LAK on r²SCAN geometries gives an O atom (bonded to 2 In and 1 Ga at 1.84 to 2.11 Å) in a-In–Ga–Zn–O with cation ratio In:Ga:Zn = 3:2:1 (non-defective cell, melt-quench realization 5) (remark: such values missed their lab check; a learned potential made the glass) a ¹⁷O NMR quadrupolar coupling parameter C_Q of 4.81 MHz.
LAK on r²SCAN geometries gives an O atom (bonded to 1 In, 1 Ga and 1 Zn; 3.46 Å from the defect) at an O vacancy (charge 0; the missing O was bonded to 2 Ga; nearest metals Ga at 1.7 Å, Ga at 1.7 Å, Zn at 2.7 Å, Ga at 2.9 Å and Zn at 3.1 Å) in a-In–Ga–Zn–O with cation ratio In:Ga:Zn = 1:4:1 (remark: such values missed their lab check; a learned potential made the glass) a ¹⁷O NMR quadrupolar coupling parameter C_Q of 5.47 MHz.
r²SCAN with semicore states predicts that an O atom (bonded to 1 In and 2 Ga at 1.86 to 2.11 Å) in amorphous indium-gallium oxide (1:2 In:Ga) (non-defective cell, melt-quench realization 6) (remark: such values missed their lab check; a learned potential made the glass) has a ¹⁷O NMR quadrupolar coupling parameter C_Q of 5.41 MHz.
r2SCAN gives an O atom (bonded to 1 In, 1 Ga and 2 Zn; 3.71 Å from the defect) at interstitial H (charge -1; as a hydroxyl; nearest metals Ga at 2.4 Å, Ga at 2.5 Å, In at 2.6 Å, In at 2.7 Å and Zn at 3.2 Å) in a-In–Ga–Zn–O with cation ratio In:Ga:Zn = 3:1:2 (remark: such values missed their lab check; a learned potential made the glass; it may ionize in a larger cell; metals trap two of the electrons, and in HSE06 such forms are almost never as stable as charge +1) a ¹⁷O NMR quadrupolar coupling parameter C_Q of -2.10 MHz and an asymmetry parameter of the nuclear quadrupole interaction of 0.22.
HSE06 on r²SCAN geometries predicts that an O atom (neighbours Zn at 2.00 Å (which has 4 O), Zn at 2.01 Å (4 O), Zn at 2.06 Å (4 O), In at 2.06 Å (4 O); 2.26 Å from the defect) at an O vacancy (charge +2; the missing O was bonded to 2 In and 2 Zn; nearest metals Zn at 2.2 Å, In at 2.5 Å, In at 2.6 Å, Zn at 2.7 Å and Zn at 3.1 Å) in amorphous In-Zn oxide (In:Zn = 1:2) (remark: such values missed their lab check; a learned potential made the glass; the sign means little, as η is near 1) has a ¹⁷O NMR quadrupolar coupling parameter C_Q of -1.83 MHz and an asymmetry parameter of the nuclear quadrupole interaction of 0.77.
r2SCAN predicts that an O atom (bonded to 2 In and 2 Ga; 3.25 Å from the defect) at interstitial H (charge +1; as a hydroxyl; nearest metals Ga at 2.3 Å, Ga at 2.5 Å, In at 2.7 Å, In at 2.8 Å and Ga at 3.3 Å) in amorphous indium-gallium oxide (1:1 In:Ga) (remark: such values missed their lab check; a learned potential made the glass; includes a lasting rearrangement of the glass) has a ¹⁷O NMR quadrupolar coupling parameter C_Q of 2.34 MHz and an asymmetry parameter of the nuclear quadrupole interaction of 0.68.
LAK on r²SCAN geometries predicts that an O atom (bonded to 1 In and 2 Ga; to 2 In and 2 Ga without the defect; 3.72 Å from the defect) at an O vacancy with one H 2.6 Å away (charge -1; as H on metal; the missing O was bonded to 2 In and 1 Zn; the metals nearest to the vacant site are In at 1.5 Å, In at 1.9 Å, Zn at 3.3 Å, Zn at 3.4 Å and Zn at 3.5 Å) in InGaZnO<sub>4</sub> (amorphous, low density, 5.53 g/cm³) (remark: such values missed their lab check; a learned potential made the glass; the structure isn't a minimum in HSE06; metals trap two of the electrons, and in HSE06 such forms are almost never as stable as charge +1) has a ¹⁷O NMR quadrupolar coupling parameter C_Q of 3.09 MHz.
LAK on r²SCAN geometries gives an O atom (bonded to 1 Ga and 2 Zn; to 1 Ga and 3 Zn without the defect; 1.85 Å from the defect) at an O vacancy (charge +2; the missing O was bonded to 2 Ga and 2 Zn; nearest metals Zn at 2.1 Å, Ga at 2.5 Å, Ga at 2.6 Å, Ga at 2.6 Å and Zn at 2.7 Å) in amorphous gallium-zinc oxide (1:2 Ga:Zn) (remark: such values missed their lab check; a learned potential made the glass) a ¹⁷O NMR quadrupolar coupling parameter C_Q of 4.56 MHz.
LAK on r²SCAN geometries predicts that an O atom (bonded to 3 In and 1 Zn; 3.96 Å from the defect) at interstitial H (charge +1; as a hydroxyl; nearest metals Ga at 2.7 Å, In at 2.7 Å, In at 2.8 Å, In at 2.9 Å and In at 3.0 Å) in a-In–Ga–Zn–O with cation ratio In:Ga:Zn = 4:1:1 (remark: such values missed their lab check; a learned potential made the glass; includes a lasting rearrangement of the glass) has a ¹⁷O NMR quadrupolar coupling parameter C_Q of -3.73 MHz.
r2SCAN predicts that an O atom (bonded to 3 In and 1 Zn; 2.67 Å from the defect) at interstitial H (charge -1; as H on metal; nearest metals In at 1.8 Å, Zn at 2.2 Å, Zn at 2.5 Å, In at 2.7 Å and In at 3.0 Å) in amorphous indium-zinc oxide (2:1 In:Zn) (remark: such values missed their lab check; a learned potential made the glass; usually not the lowest form at this charge; includes a lasting rearrangement of the glass) has a ¹⁷O NMR quadrupolar coupling parameter C_Q of 2.58 MHz and an asymmetry parameter of the nuclear quadrupole interaction of 0.44.
r2SCAN predicts that an O atom (bonded to 4 In; 3.98 Å from the defect) at an O vacancy holding one H (charge +1; as H on metal; the missing O was bonded to 4 In; nearest metals In at 2.3 Å, In at 2.4 Å, In at 2.5 Å, In at 2.5 Å and In at 3.0 Å) in glassy In<sub>2</sub>O<sub>3</sub> (remark: such values missed their lab check; a learned potential made the glass) has a ¹⁷O NMR quadrupolar coupling parameter C_Q of 1.93 MHz and an asymmetry parameter of the nuclear quadrupole interaction of 0.51.
r2SCAN gives an O atom (bonded to 1 In, 2 Ga and 1 Zn; 3.01 Å from the defect) at an O vacancy holding one H (charge -1; as H on metal; the missing O was bonded to 1 In and 2 Ga; nearest metals Ga at 1.9 Å, Ga at 1.9 Å, Zn at 3.0 Å, Ga at 3.1 Å and Ga at 3.2 Å) in amorphous In-Ga-Zn oxide (In:Ga:Zn = 1:2:1) (remark: such values missed their lab check; a learned potential made the glass; it may ionize in a larger cell; metals trap two of the electrons, and in HSE06 such forms are almost never as stable as charge +1; includes a lasting rearrangement of the glass) a ¹⁷O NMR quadrupolar coupling parameter C_Q of -2.45 MHz and an asymmetry parameter of the nuclear quadrupole interaction of 0.87.